- Re [P63/mmc], Ir migration by the vacancy mechanism, on Re's site, paired with a vacancy of Re: PBEsol on r2SCAN geometries (remark: the same calculation in r2SCAN missed its lab check on differences between solutes) diffusion activation energy at the equilibrium vacancy concentration 5.94 eV, Q at fixed vacancy concentration 2.45 eV
- gold [Fm3̄m, No. 225], lithium diffusion via vacancies, on Au's site, paired with a vacancy of Au: optB86b-vdW on r2SCAN geometries (remark: the same calculation in r2SCAN missed its lab check on differences between solutes) diffusion activation energy at the equilibrium vacancy concentration 1.23 eV, Q at fixed vacancy concentration 0.61 eV
- Ti₂AlC [P6₃/mmc, No. 194], indium diffusion via vacancies, on Al's site, paired with a vacancy of Al: PBEsol on r2SCAN geometries (remark: the same calculation in r2SCAN missed its lab check; diffusion in real samples may be far faster) Q with thermal equilibrium vacancies (relative to bulk Al) 3.76 eV
- titanium disilicide [Fddd, No. 70], calcium diffusion via vacancies, on Si's site, paired with a vacancy of Si, axes a < b < c, rich limits set by the pure elements or spontaneous vacancies, ignoring other compounds: PBEsol on r2SCAN geometries (remark: the same calculation in r2SCAN missed its lab check; diffusion in real samples may be far faster) Ti-rich activation energy for diffusion via equilibrium vacancies 2.29 eV, Si-rich activation energy for diffusion via equilibrium vacancies 3.30 eV
- RuAl [Pm-3m], Si migration by the vacancy mechanism, starting from Si on Ru's site and a vacancy of Ru, whose lowest pair has Si moved to Al's site, rich limits set by the pure elements or spontaneous vacancies, ignoring other compounds: r2SCAN (remark: this method missed its lab check; diffusion in real samples may be far faster) Ru-rich activation energy for diffusion via equilibrium vacancies 2.83 eV, Al-rich activation energy for diffusion via equilibrium vacancies 1.41 eV
- Ti2N [P42/mnm], Y migration by the vacancy mechanism, on Ti's site, paired with a vacancy of Ti, rich limits set by the pure elements or spontaneous vacancies, ignoring other compounds: PBEsol on r2SCAN geometries (remark: the same calculation in r2SCAN missed its lab check; diffusion in real samples may be far faster) Ti-rich activation energy for diffusion via equilibrium vacancies 6.15 eV, N-rich activation energy for diffusion via equilibrium vacancies 3.94 eV
- hafnium nitride [Fm3̄m, No. 225], beryllium diffusion via vacancies, on N's site, paired with a vacancy of N, rich limits set by the pure elements or spontaneous vacancies, ignoring other compounds: PBEsol on r2SCAN geometries (remark: the same calculation in r2SCAN missed its lab check; diffusion in real samples may be far faster) Hf-rich activation energy for diffusion via equilibrium vacancies 3.77 eV, N-rich activation energy for diffusion via equilibrium vacancies 5.66 eV
- iridium monosilicide [Pnma, No. 62], cobalt diffusion via vacancies, on Si's site, paired with a vacancy of Si, axes b < a < c, rich limits set by the pure elements or spontaneous vacancies, ignoring other compounds: r2SCAN (remark: this method missed its lab check; an upper bound; diffusion in real samples may be far faster) Ir-rich activation energy for diffusion via equilibrium vacancies 2.57 eV, Si-rich activation energy for diffusion via equilibrium vacancies 4.03 eV
- RuSi [Pm-3m], Li migration by the vacancy mechanism, on Si's site, paired with a vacancy of Si, rich limits set by the pure elements or spontaneous vacancies, ignoring other compounds: optB86b-vdW on r2SCAN geometries (remark: the same calculation in r2SCAN missed its lab check; may not be converged with the cell's size; diffusion in real samples may be far faster) Ru-rich activation energy for diffusion via equilibrium vacancies 2.49 eV, Si-rich activation energy for diffusion via equilibrium vacancies 3.09 eV
- zirconium carbide [Fm3̄m, No. 225], yttrium diffusion via vacancies, on Zr's site, paired with a vacancy of Zr, rich limits set by the pure elements or spontaneous vacancies, ignoring other compounds: r2SCAN (remark: this method missed its lab check; a lower path may be missing; diffusion in real samples may be far faster) Zr-rich activation energy for diffusion via equilibrium vacancies 11.62 eV, C-rich activation energy for diffusion via equilibrium vacancies 10.48 eV
- ScAl [Pm-3m], Mo migration by the vacancy mechanism, starting from Mo on Sc's site and a vacancy of Sc, whose lowest pair has Mo moved to Al's site, rich limits set by the pure elements or spontaneous vacancies, ignoring other compounds: r2SCAN (remark: this method missed its lab check; the whole cell distorts, so it may depend on the cell's size; diffusion in real samples may be far faster) Sc-rich activation energy for diffusion via equilibrium vacancies 2.62 eV, Al-rich activation energy for diffusion via equilibrium vacancies 1.64 eV
- molybdenum disilicide [I4/mmm, No. 139], cobalt diffusion via vacancies, on Mo's site, paired with a vacancy of Mo, rich limits set by the pure elements or spontaneous vacancies, ignoring other compounds: PBEsol on r2SCAN geometries (remark: the same calculation in r2SCAN missed its lab check; may not be converged with the cell's size; an upper bound; a lower path may be missing; diffusion in real samples may be far faster) Mo-rich activation energy for diffusion via equilibrium vacancies 9.65 eV, Si-rich activation energy for diffusion via equilibrium vacancies 7.84 eV
- zirconium nitride [Fm3̄m, No. 225], palladium diffusion via vacancies, on N's site, paired with a vacancy of N, rich limits set by the pure elements or spontaneous vacancies, ignoring other compounds: PBEsol on r2SCAN geometries (remark: the same calculation in r2SCAN missed its lab check; diffusion in real samples may be far faster) Zr-rich activation energy for diffusion via equilibrium vacancies 3.37 eV, N-rich activation energy for diffusion via equilibrium vacancies 6.34 eV
- RhAl [Pm-3m], Si migration by the vacancy mechanism, on Al's site, paired with a vacancy of Al, rich limits set by the pure elements or spontaneous vacancies, ignoring other compounds: PBEsol on r2SCAN geometries (remark: the same calculation in r2SCAN missed its lab check; diffusion in real samples may be far faster) Rh-rich activation energy for diffusion via equilibrium vacancies 1.99 eV, Al-rich activation energy for diffusion via equilibrium vacancies 3.92 eV
- tungsten carbide [P6̄m2, No. 187], zinc diffusion via vacancies, on C's site, paired with a vacancy of C, rich limits set by the pure elements or spontaneous vacancies, ignoring other compounds: PBEsol on r2SCAN geometries (remark: the same calculation in r2SCAN missed its lab check; diffusion in real samples may be far faster) W-rich activation energy for diffusion via equilibrium vacancies 4.51 eV, C-rich activation energy for diffusion via equilibrium vacancies 5.01 eV
- vanadium nitride [P6̄m2, No. 187], iridium diffusion via vacancies, on V's site, paired with a vacancy of V, rich limits set by the pure elements or spontaneous vacancies, ignoring other compounds: PBEsol on r2SCAN geometries (remark: the same calculation in r2SCAN missed its lab check; diffusion in real samples may be far faster) V-rich activation energy for diffusion via equilibrium vacancies 7.19 eV, N-rich activation energy for diffusion via equilibrium vacancies 4.43 eV
- tungsten [Pm3̄n, No. 223], tin diffusion via vacancies, on W's site, paired with a vacancy of W: PBEsol on r2SCAN geometries (remark: the same calculation in r2SCAN missed its lab check on differences between solutes) diffusion activation energy at the equilibrium vacancy concentration 6.18 eV, Q at fixed vacancy concentration 2.43 eV
- HfB2 [P6/mmm], Re migration by the vacancy mechanism, on Hf's site, paired with a vacancy of Hf, rich limits set by the pure elements or spontaneous vacancies, ignoring other compounds: r2SCAN (remark: this method missed its lab check; may not be converged with the cell's size; diffusion in real samples may be far faster) Hf-rich activation energy for diffusion via equilibrium vacancies 9.84 eV, B-rich activation energy for diffusion via equilibrium vacancies 6.63 eV
- aluminum [Fm3̄m, No. 225], cadmium diffusion via vacancies, on Al's site, paired with a vacancy of Al: r2SCAN (remark: this method missed its lab check on differences between solutes) diffusion activation energy at the equilibrium vacancy concentration 1.34 eV, Q at fixed vacancy concentration 0.61 eV
- OsAl [Pm3̄m, No. 221], zirconium diffusion via vacancies, starting from Zr on Os's site and a vacancy of Os, whose lowest pair has Zr moved to Al's site, rich limits set by the pure elements or spontaneous vacancies, ignoring other compounds: RPBE on r2SCAN geometries (remark: the same calculation in r2SCAN missed its lab check; an upper bound; diffusion in real samples may be far faster) Os-rich activation energy for diffusion via equilibrium vacancies 3.93 eV, Al-rich activation energy for diffusion via equilibrium vacancies 3.21 eV
- PtAl2 [Fm-3m], Sn migration by the vacancy mechanism, on Al's site, paired with a vacancy of Al, rich limits set by the pure elements or spontaneous vacancies, ignoring other compounds: PBEsol on r2SCAN geometries (remark: the same calculation in r2SCAN missed its lab check; diffusion in real samples may be far faster) Pt-rich activation energy for diffusion via equilibrium vacancies 1.99 eV, Al-rich activation energy for diffusion via equilibrium vacancies 3.29 eV
- tantalum [Im3̄m, No. 229], yttrium diffusion via vacancies, on Ta's site, paired with a vacancy of Ta: r2SCAN (remark: this method missed its lab check on differences between solutes; may not be converged with the cell's size) diffusion activation energy at the equilibrium vacancy concentration 3.08 eV, Q at fixed vacancy concentration -0.09 eV
- TaN [P-62m], Pt migration by the vacancy mechanism, on Ta's site, paired with a vacancy of Ta, rich limits set by the pure elements or spontaneous vacancies, ignoring other compounds: r2SCAN (remark: this method missed its lab check; may not be converged with the cell's size; diffusion in real samples may be far faster) Ta-rich activation energy for diffusion via equilibrium vacancies 6.23 eV, N-rich activation energy for diffusion via equilibrium vacancies 3.53 eV
- diniobium nitride [P3̄1m, No. 162], rhodium diffusion via vacancies, on Nb's site, paired with a vacancy of Nb, rich limits set by the pure elements or spontaneous vacancies, ignoring other compounds: optB86b-vdW on r2SCAN geometries (remark: the same calculation in r2SCAN missed its lab check; diffusion in real samples may be far faster) Nb-rich activation energy for diffusion via equilibrium vacancies 5.55 eV, N-rich activation energy for diffusion via equilibrium vacancies 3.97 eV